crystal; symmetry; case; experimental value; functional; computed E_g [eV]
(001) LaCrF₆ surface; No. 225; 4.2 Å slab; -; DFT (r2SCAN); 2.19
MnCu2Al Heusler alloy; Fm-3m; (110) surface, 6.2 Å film; bulk MnCu2Al (Heusler, Fm-3m): band gap 0 eV (metallic, no gap); DFT (LDA); 0.00
tetragonal TlS; I4/mcm; (101) surface, 7.7 Å film; bulk TlS (I4/mcm): band gap 0.9 eV; HSE06@PBE; 2.06
(001) GeSi₂ surface; No. 53; 8.3 Å thick hydrogen-passivated film; -; DFT (r2SCAN); 1.45
(101̄1) Y₄SeS₂ surface; No. 166; 13.3 Å slab; -; hybrid DFT (HSE06); 0.00
K₂NaZnF₆; -; (110)-oriented film, film thickness ~9 Å; -; HSE03; 0.00
Co₃Si₂Ge; No. 164; -; -; MS2; 0.00
Ga4Te5Se; P1; -; -; OFR2; 0.98